## Mo(CH<sub>2</sub>CHCHCH<sub>2</sub>)<sub>3</sub>/HCHO thermal ALD process for Mo on Mo(110), doses: 10 Pa for 2 s then 100 Pa for 10 s, with 5 s purges
a mean-field microkinetic model on rev-vdW-DF2 (worse than guessing on published processes) results
remark: this model missed its lab check; the precursor already loosens a ligand as it lands; the model has no sink for the precursor's carbon, so any that stays limits growth; saturation is unsure, as dense layers rebuild the surface; no growth of Mo, with solid C favoured; that may be false, as this functional puts deposition too far uphill
net Mo deposition per ALD cycle at 100 °C: 0.00 atoms/nm²
net Mo deposition per ALD cycle at 200 °C: 0.00 atoms/nm²
net Mo deposition per ALD cycle at 400 °C: 0.00 atoms/nm²

## Au (space group #225), V<sub>Au</sub>-Co<sub>Au</sub> associate, at the energy minimum of the migration path
r²SCAN results
remark: a rival form or path lies close; the same calculation in PBEsol missed its lab check
algebraically smallest eigenvalue of P<sub>ij</sub>, the elastic dipole tensor (positive if the crystal expands): -11.8 eV
intermediate eigenvalue of the elastic dipole tensor (positive for lattice expansion): -11.6 eV
P<sub>1</sub> (elastic dipole principal values ordered P<sub>1</sub> ≥ P<sub>2</sub> ≥ P<sub>3</sub>, positive for dilatation of the crystal): -11.6 eV

## polar orthorhombic (Pca21) Hf0.75Zr0.25O2 with uncompensated vacancies on 1.56% of the O sites, stress-free, one quasi-random Hf24Zr8O63 cell, single domain, axis 1 the long one and 3 along the polarization as counted from fluorite
GGA-PBEsol results
remark: not checked against measurements
elastic stiffness C<sub>44</sub>: 88 GPa
elastic stiffness C<sub>55</sub>: 90 GPa
elastic stiffness C<sub>66</sub>: 130 GPa

## clean (110) surface of tungsten, surface W atom (bonded to 10 W, and to 2 F of the adsorbate; 0.1 Å above the adsorbate-free surface's top heavy atom) beside reacted ClF3 (split into Cl (on W) and 3 × F (on W)), surface coverage 0.88 nm⁻²
PBEsol ΔSCF on r²SCAN+rVV10 geometries results
remark: its lab check passed, but had no case like this; other products may be lower
W 4f7/2 core-level binding energy relative to E<sub>F</sub> (calibrated against one experimental peak): 31.51 eV
W 4f7/2 core-level shift with respect to the substrate line: 0.12 eV

## zinc-blende GaSb (space group F-43m), interstitial Na
HSE06 results
remark: a lower state may be missing; this method missed its lab check
highest thermodynamically stable charge state: 1 e
lower end of the stable charge-state range: 0.00 e

## the gas-phase dissociative ionization e⁻ + BH(OH2) → B(OH2) + H⁺ + 2 e⁻
ωB97M-V//ωB97X-D3(BJ) results
remark: not checked against measurements; a structure keeps a stray imaginary mode; the neutral has a lower form
thermodynamic energy threshold E<sub>thr</sub> at 0 K: 17.11 eV

## reaction [Cr(C<sub>2</sub>H<sub>3</sub>N<sub>3</sub>)(H<sub>2</sub>O)<sub>5</sub>]³⁺ ⇌ [Cr(C<sub>2</sub>H<sub>3</sub>N<sub>3</sub>)(OH)(H<sub>2</sub>O)<sub>4</sub>]²⁺ + H⁺ in aqueous solution, ligand, in any protonation state: 1,2,4-triazole
ωB97M-V/SMD//B3LYP-D4 with 12 explicit outer waters results
remark: this method missed its lab check; the method's mean absolute error on like measurements is 1.6 log units
−log K<sub>a</sub> at 25 °C: 5.5
standard free energy of reaction (ΔG°_r, 25 °C): 31.2 kJ mol⁻¹

## bare Ru(0001), N atom (bonded to 2 C and Hf) of intact adsorbed Hf(NMe2)4, coverage 0.99 per nm²
RPBE ΔSCF on r²SCAN+rVV10 geometries results
remark: not checked against measurements; the hole is probably overscreened in this small cell; a charge-transfer final state, so the main line may lie higher
N 1s CLS (reference: N bonded to 2 C and Hf in gaseous Hf(NMe2)4, adsorbate-free surface WF added): -0.03 eV

## OH-covered SiO<sub>2</sub> (0001) surface (α-quartz model) with 9.7 silanediol-type hydroxyls per nm², counted as OH, etch step (*O)2SiF2 + HF(g) + H2O(g) → (*O)SiF3 + *OH + H2O(g) (HF breaking the Si-O back bond, with H2O as the proton's relay), 1.44 nm^2 surface supercell
rev-vdW-DF2//r²SCAN+rVV10 results
remark: not checked against measurements; a better way to the gas may need less
desorption energy (E<sub>des</sub>) of the gas-phase product: 0.58 eV

## a free-standing (110) film of 6 cation layers cut from tetragonal (P42/nmc) HfO2, indexed on a 3.6 × 3.6 × 5.2 Å cell, with 2 × (O replaced by 2 F) on each face per 26 Å² cell
r²SCAN+rVV10 results
remark: not checked against measurements; it may have no barrier to the lower form; only metastable
bulk-referenced out-of-plane strain between cation planes 1 and 2 (labeled from the surface, two-face average): 5.8 %
bulk-referenced out-of-plane strain between cation planes 2 and 3 (labeled from the surface, two-face average): -1.9 %
bulk-referenced out-of-plane strain between cation planes 3 and 4 (labeled from the surface, two-face average): 0.5 %

## reaction ring-C6* → chain-C6* on Ni-terminated δ-Ni2Si(100) (axes b < a < c), chain-C6: a chain of bare carbon atoms, ring-C6: a ring of bare carbon atoms
r²SCAN+rVV10//rev-vdW-DF2 results
remark: not checked against measurements
reaction energy relative to isolated adsorbed species, without coadsorbate interactions: -1.62 eV

## product complex of the gas-phase ligand exchange Cu(hfac)(vtms) + AlH3 → CuH(vtms) + AlH2(hfac), singlet; hfac: hexafluoroacetylacetonate, vtms: vinyltrimethylsilane, SiC5H12
ωB97X-D3(BJ) results
molar entropy at 298 K and 1 bar referenced to the isolated reactants: -166.9 J/(mol K)
d(Cu–Al) of the additional bond between the reactants: 2.38 Å
MBO(Cu–Al) for the additional bond between reactants 1 and 2: 0.49
d(Cu–H) of the additional bond between the reactants: 1.63 Å
MBO(Cu–H) for the additional bond between reactants 1 and 2: 0.44
Σq_Hirshfeld (atoms of reactant 1): 0.19 e

## H* on Ir(111), most favorable site of the most weakly adsorbed atom at a surface coverage of 15.5 H atoms per nm² (9 per supercell), the rest left on the surface
rev-vdW-DF2 results
lowest of the three H normal-mode frequencies in a rigid host: 459 cm^-1
frequency ν of the second stiffest of the three localized H modes with the host held fixed: 563 cm^-1
H local vibrational mode (LVM) frequency, highest of three, host frozen: 2126 cm^-1

## isolated Kr⁰–Bi⁰ atom pair, lowest-energy spin-unrestricted solution found
scalar-relativistic LDA results
remark: unlike r2SCAN's
number of unpaired electrons (n<sub>α</sub> − n<sub>β</sub>) at r = 0.6 Å: 3
number of unpaired electrons (n<sub>α</sub> − n<sub>β</sub>) at r = 2.6 Å: 1

## Y-for-Se substitution in a freestanding 1T-phase PtSe<sub>2</sub> monolayer
rev-vdW-DF2 results
remark: depends on the cell's size; the same atoms are lower as another defect; a lower bound, as the guest's own compounds aren't counted; not checked against measurements
E<sub>form</sub> (neutral, Pt-rich, hcp Y reservoir): -0.78 eV
E<sub>form</sub> (neutral, Se-rich, hcp Y reservoir): -0.34 eV

## the Si vacancy on Si-terminated CsCl-type RuSi(210), ideal cut, lowest-energy termination
r²SCAN results
remark: not checked against measurements; this ideal face wouldn't be stable in equilibrium
jump attempt frequency along [001] in Vineyard's harmonic transition state theory: 9.8 THz
abs(ν‡), imaginary mode at the transition state, along [001]: 2.7 THz

## alpha-Al2O3 (space group R-3c), vacancy of Al next to interstitial H, in its lowest form at each charge
DD-r²SCAN results
remark: the supercell may bias an open shell's anisotropy; not checked against measurements
lowest principal elastic dipole moment at charge -1 and E<sub>F</sub> = E<sub>v</sub> (positive sign: defect expands the lattice): 3.3 eV
second-largest principal value of the elastic dipole tensor P<sub>ij</sub> at q = -1 with the Fermi level at the valence band edge (positive sign for expansion): 7.2 eV
P<sub>max</sub>(q = -1, E<sub>F</sub> = E<sub>VBM</sub>), largest eigenvalue of the elastic dipole tensor (positive = expansion): 8.5 eV

## an adlayer of SiH on Si-terminated TiSi(210) (axes b < c < a), 0.97 nm² cell
optB88-vdW//rev-vdW-DF2 results
remark: not checked against measurements
mean reaction energy per adsorbate for forming the adlayer from SiH<sub>4</sub>(g) and H<sub>2</sub>(g), at 14.4 nm⁻²: -0.08 eV
mean reaction energy per adsorbate for forming the adlayer from SiH<sub>4</sub>(g) and H<sub>2</sub>(g), at 15.4 nm⁻²: 0.03 eV

## N vacancy with added F near the interface of pseudomorphic Al0.25Ga0.75N on GaN(0001), interface 1 (Al<sub>0.25</sub>Ga<sub>0.75</sub>N on Ga-polar GaN(0001)), 1.6 Å into the GaN
HISS results
remark: one site in one model; a metastable level in HSE06; the same calculation in HSE06 missed its lab check
energy of the +2/+1 transition level relative to the valence-band edge of GaN: 3.38 eV
energy of the +1/0 transition level relative to the valence-band edge of GaN: 2.94 eV

## bare RuAl(110), surface Al atom (bonded to 6 Ru and 4 Al, and to Cl and Si of the adsorbate; level with the adsorbate-free surface's top heavy atom) beside reacted SiCl2 (split into ClSi (on Al and Ru) and Cl (on Al and Ru)), coverage 1.00 per nm²
r²SCAN on r²SCAN+rVV10 geometries results
remark: other products may be lower
ground-state q<sub>Bader</sub>(Al): 1.99 e
q<sub>Bader</sub>(Al) with the core hole (hole charge included): 0.59 e

## V_O defect in the interface region of a-SiO<sub>2</sub> on a-InGaZnO<sub>4</sub>, interface model 2, 2.9 Å deep in the a-SiO<sub>2</sub> layer measured from interface 1, bonded to 2 Si
HISS results
remark: one site in one model; a metastable level in HSE06; the defect moves or rebonds away from this site; includes a wider rearrangement of the stack; not converged with the cell's size; the same calculation in HSE06 missed its lab check
(+2/+1) charge transition level above the a-InGaZnO<sub>4</sub> VBM: 2.84 eV

## AlN(0001), with three F for every four top Al atoms, etch step *AlF + *N + HF(g) + H2O(g) → *AlF-F + *N-H + H2O(g) (HF splitting its H-F bond over AlF and N, with H2O as the proton's relay), site with one N having initial d(N–Al) = 1.91, 1.93, 1.94, 1.95 Å, cell area 1.00 nm²
HSE06-D3(BJ)//r²SCAN+rVV10 results
remark: not checked against measurements; the polar slab has an unscreened field
energy change on co-adsorbing the two unreacted molecules (negative means bound): -3.76 eV

## electron-induced heterolysis Ge(SH)<sub>3</sub> → Ge(SH)<sub>2</sub>⁺ + SH⁻ in the gas phase
r²SCAN-D4//ωB97X-D3(BJ) results
remark: not checked against measurements
thermodynamic energy threshold E<sub>thr</sub> at 0 K: 8.08 eV

## prereaction complex for the ligand exchange MoF<sub>6</sub>(g) + Al(C<sub>2</sub>H<sub>5</sub>)<sub>3</sub>(g) → Mo(C<sub>2</sub>H<sub>5</sub>)F<sub>5</sub>(g) + Al(C<sub>2</sub>H<sub>5</sub>)<sub>2</sub>F(g), singlet state
ωB97X-D3(BJ) results
r_Mo–F (bond cleaved in the reaction): 1.86 Å
Mayer bond order of the reaction's scissile Mo–F bond: 0.75
r_Al–C (bond cleaved in the reaction): 1.97 Å
Mayer bond order of the reaction's scissile Al–C bond: 1.03
Mo-C internuclear distance for the bond formed in going from reactants to products: 4.28 Å
Mayer bond order of the Mo–C bond formed in the reaction: 0.00

## SrAs3 (space group C2/m), r2SCAN structure, axes c < b < a
r²SCAN with spin–orbit coupling results
remark: without dispersion, so weakly bound layers or chains may lie too far apart; its Fermi surface is small, so slight doping could change this greatly
ρ<sub>0λ</sub> from the directionally averaged conductivity in the constant-mean-free-path approximation: 346 ×10⁻¹⁶ Ω m²

## unsupported (001) nanosheet comprising 6 cationic layers of t-ZrO<sub>2</sub> (P42/nmc), indexing cell 3.6 × 3.6 × 5.2 Å, biaxial strain: -3%, adsorbates: none
PBEsol on r²SCAN+rVV10 geometries results
remark: not checked against measurements
surface energy per unit area (mean of both faces, relative to the equally strained crystal): 1.3 J m⁻²
total energy referenced to the zero-strain bulk monoclinic phase (space group P21/c): 495.0 meV per cation
bulk energy difference ΔE (equally strained parent crystal minus unstrained monoclinic P21/c): 170.9 meV per cation
absolute electrostatic potential energy difference between the vacuum regions on either side of the slab: 0.00 eV

## hafnium zirconium oxide (HfZrO<sub>4</sub>) (space group #2), H<sub>O</sub> center, chemically ordered alloy, 2i lattice site, neighbour shell of 1 Hf, 2 Zr and 1 O with mean radius 2.20 Å
r²SCAN results
hydrogen Bader net charge at a total defect charge of +1: -0.63 e
hydrogen Bader net charge at a total defect charge of -1: -0.73 e

## gaseous AlH2(OtBu), name: (tert-butoxo)dihydridoaluminium
PBE0-D3(BJ)//ωB97X-D3(BJ) results
remark: not checked against measurements
ionisation energy (vertical): 9.68 eV
adiabatic ionization energy (AIE): 9.08 eV

## m-HfO<sub>2</sub> (001) slab in vacuum (P21/c, 6 cation layers), 2×1 cell, bare, doped with 1 Ti for Hf per 53 Å² cell, dopants in the second cation layer
r²SCAN+rVV10 results
remark: not checked against measurements
E<sub>sol</sub> vs. TiO<sub>2</sub> (rutile, consumed) and HfO<sub>2</sub> (monoclinic, released): 0.133 eV per Ti
ΔE<sub>vac</sub>(doped) − ΔE<sub>vac</sub>(undoped) with ΔE<sub>vac</sub> taken as dopant-side face minus far face: 0.00 eV

## nitrogen substituting for oxygen in amorphous indium gallium zinc oxide (In:Ga:Zn = 3:2:1), relative to half a molecule each of N<sub>2</sub> and O<sub>2</sub>, electron chemical potential at the CBM, O site with original nearest neighbours Ga at 1.86, 1.95 Å and In at 2.15 Å
r²SCAN results
remark: a learned potential made the glass; not checked against measurements, and a related check on crystals missed; one site in one model
E<sub>f</sub> (q = +1): 4.92 eV
E<sub>f</sub> (q = -1): 4.04 eV

## amorphous In2O3, In atom (bonded to 6 O; 3.25 Å from the defect) at interstitial H (charge +1; as a hydroxyl; nearest metals In at 2.6 Å, In at 2.6 Å, In at 2.9 Å, In at 3.0 Å and In at 3.2 Å)
r²SCAN results
remark: not checked against measurements; a learned potential made the glass; without the cell's charged background, about 0.2 eV higher per unit of positive charge; with the core hole its sign may differ
initial-state In 1s core-level binding energy shift relative to the In average in the defect-free film: -0.09 eV
In 1s binding energy shift without final-state effects, relative to the same atom in the absence of the defect: 0.11 eV

## beta-SiC, V<sub>Si</sub>-O<sub>C</sub> associate, polytype 3C, defect charge -1, total spin 1/2, point group close to Cs
HSE06 results
spin population summed over all C atoms: 0.95 electrons
spin population summed over all O atoms: 0.00 electrons
spin population summed over all Si atoms: 0.04 electrons